Simulation summary

compound, system, method, remark, "O-vacancy filling reaction energy vs. ½N2 (q_empty = 0, q_filled = -1, E_F at CBM, favorable below zero) [eV]", "O-vacancy filling reaction energy vs. ½N2 (q_empty = +2, q_filled = -1, E_F at CBM, favorable below zero) [eV]"
N_O in a-InGaZnO4, "oxygen site, original nearest neighbors: Zn 1.91 Å, In 2.16 Å, In 2.16 Å, In 2.29 Å", DD-PBE0, "a learned potential made the glass; not checked against measurements, and a related check on crystals missed; one site in one model", -0.15, -1.87